crystal & system & method & remark & result \\
\hline
La-doped wurtzite GaN with La on 8.33% of cation sites & (0001) film, +2% biaxial strain, one Ga$_{44}$La$_4$N$_{48}$ SQS, lowest-barrier unconstrained switching path found, 48 f.u. & DFT-LDA & not checked against measurements & ferroelectric switching barrier 81.8 meV per formula unit \\
Y-doped wurtzite Al$_{0.75}$Sc$_{0.25}$N with Y on 8.33% of cation sites & stress-free, one Al$_{32}$Sc$_{12}$Y$_4$N$_{48}$ SQS, most favourable unconstrained ferroelectric reversal path identified in a cell of 48 f.u. & HSE06 on r2SCAN+rVV10 geometries & not checked against measurements & ferroelectric switching barrier 60.0 meV per formula unit \\
Ga-doped wurtzite Al$_{0.75}$Sc$_{0.25}$N with Ga on 8.33% of cation sites & (0001) film, +3% biaxial strain, one Al$_{32}$Sc$_{12}$Ga$_4$N$_{48}$ SQS, lowest-barrier unconstrained switching path found, 48 f.u. & r²SCAN & not checked against measurements & ferroelectric switching barrier 56.1 meV per formula unit \\
Lu-doped wurtzite AlN with Lu on 16.7% of cation sites & +1% biaxially strained (0001) film, disorder represented by a single Al$_{40}$Lu$_8$N$_{48}$ SQS, concerted polarization flip through the flat-layered hexagonal structure & r2SCAN+rVV10 & not checked against measurements & ferroelectric switching barrier 312.9 meV per formula unit; E$_{reversed}$ − E$_{initial}$ (dopants fixed in place) 2.4 meV per formula unit; spontaneous polarisation along c, taken as half the switched charge 116.5 μC cm⁻² \\
Pca2_1 Hf$_{0.5}$Zr$_{0.5}$O$_2$:(La,Ti) with 6.25% La and 3.12% Ti on the cation sublattice and 1.56% charge-compensating V_O on the O sublattice & zero stress, single Zr$_{15}$Hf$_{14}$La$_2$TiO$_{63}$ SQS, homogeneous polarization switching via Pbcm, O ions crossing the cation planes & GGA-PBEsol & not checked against measurements & ferroelectric switching barrier 132.8 meV per formula unit; E$_{reversed}$ − E$_{initial}$ (dopants fixed in place) 6.0 meV per formula unit; spontaneous polarisation along c, taken as half the switched charge 66.6 μC cm⁻² \\
Pca2_1 Hf$_{0.5}$Zr$_{0.5}$O$_2$:(Y,Ge) with 6.25% Y and 3.12% Ge on the cation sublattice and 1.56% charge-compensating V_O on the O sublattice & at zero stress, one Zr$_{15}$Hf$_{14}$Y$_2$GeO$_{63}$ SQS realization, spatially uniform switching, roles of polar and spacer layers exchanged & DFT-LDA & not checked against measurements & ferroelectric switching barrier 39.3 meV per formula unit; E$_{reversed}$ − E$_{initial}$ (dopants fixed in place) 23.5 meV per formula unit; spontaneous polarisation along c, taken as half the switched charge 48.8 μC cm⁻² \\
Mg and Ti co-doped wurtzite GaN (8.33% and 8.33% of cation sites, respectively) & stress-free, one Ga$_{40}$Mg$_4$Ti$_4$N$_{48}$ SQS, most favourable unconstrained ferroelectric reversal path identified in a cell of 48 f.u. & r²SCAN & not checked against measurements & ferroelectric switching barrier 97.2 meV per formula unit \\
Sr-doped wurtzite ZnO with Sr on 16.7% of cation sites & stress-free, one Zn$_{40}$Sr$_8$O$_{48}$ SQS, most favourable unconstrained ferroelectric reversal path identified in a cell of 48 f.u. & DFT-LDA & not checked against measurements & ferroelectric switching barrier 42.2 meV per formula unit \\
polar orthorhombic (Pca21) HfO2 with Si on 6.25% of the cation sites & (001) film at -2% biaxial strain, one quasi-random Hf30Si2O64 cell, uniform polarization reversal through the tetragonal structure & HSE06 on r2SCAN+rVV10 geometries & not checked against measurements; the tetragonal structure is distorted & ferroelectric switching barrier 56.0 meV per formula unit \\
vacancy-compensated Mg-doped wurtzite GaN (Mg on 12.5% of cation sites, vacancies on 4.17% of N sites) & stress-free, one Ga$_{42}$Mg$_6$N$_{46}$ SQS, most favourable unconstrained ferroelectric reversal path identified in a cell of 48 f.u. & r2SCAN+rVV10 & not checked against measurements & ferroelectric switching barrier 93.9 meV per formula unit \\
La-doped wurtzite Ga$_{0.75}$Sc$_{0.25}$N with La on 8.33% of cation sites & zero stress, single Ga$_{32}$Sc$_{12}$La$_4$N$_{48}$ SQS, homogeneous polarization switching via the nonpolar h-BN-like phase & r2SCAN+rVV10 & not checked against measurements & ferroelectric switching barrier 257.1 meV per formula unit; E$_{reversed}$ − E$_{initial}$ (dopants fixed in place) 13.0 meV per formula unit; spontaneous polarisation along c, taken as half the switched charge 113.1 μC cm⁻² \\
polar orthorhombic (Pca21) ZrO2 with Ba on 3.12% of the cation sites and compensating vacancies on 1.56% of the O sites & (001) film at +1% biaxial strain, one quasi-random Zr31BaO63 cell, uniform polarization reversal with oxygen crossing the cation planes, through Pbcm & GGA-PBEsol & not checked against measurements & ferroelectric switching barrier 134.3 meV per formula unit; E$_{reversed}$ − E$_{initial}$ (dopants fixed in place) -0.1 meV per formula unit; spontaneous polarisation along c, taken as half the switched charge 64.9 μC cm⁻² \\
polar orthorhombic ZrO$_2$ (space group 29) with cation-site Gd at 6.25% and compensating O vacancies on 1.56% of the O sublattice & (001) film with ε$_{xx}$ = ε$_{yy}$ = 0% in the film plane, one Zr$_{30}$Gd$_2$O$_{63}$ SQS supercell, homogeneous reversal via space group Pbcm, O atoms traversing the cation planes & GGA-PBEsol & not checked against measurements & ferroelectric switching barrier 150.8 meV per formula unit; E$_{reversed}$ − E$_{initial}$ (dopants fixed in place) 14.2 meV per formula unit; spontaneous polarisation along c, taken as half the switched charge 67.6 μC cm⁻² \\
B-doped wurtzite Ga$_{0.75}$Sc$_{0.25}$N with B on 12.5% of cation sites & stress-free, one Ga$_{30}$Sc$_{12}$B$_6$N$_{48}$ SQS, most favourable unconstrained ferroelectric reversal path identified in a cell of 48 f.u. & GGA-PBEsol & not checked against measurements & ferroelectric switching barrier 57.9 meV per formula unit \\
polar orthorhombic Hf$_{0.5}$Zr$_{0.5}$O$_2$ (space group 29) with a cation-site Ge fraction of 6.25% & (111) film, +2% biaxial strain, one Hf$_{15}$Zr$_{15}$Ge$_2$O$_{64}$ SQS, lowest-barrier unconstrained switching path found, 32 f.u. & DFT-LDA & not checked against measurements & ferroelectric switching barrier 18.6 meV per formula unit \\
polar orthorhombic ZrO$_2$ (space group 29) with cation-site Mg at 3.12% and compensating O vacancies on 1.56% of the O sublattice & (001) epitaxial film, biaxial strain of -1%, alloy modelled by one Zr$_{31}$MgO$_{63}$ SQS, spatially uniform switching via a tetragonal structure & HSE06 on r2SCAN+rVV10 geometries & not checked against measurements & ferroelectric switching barrier 31.6 meV per formula unit \\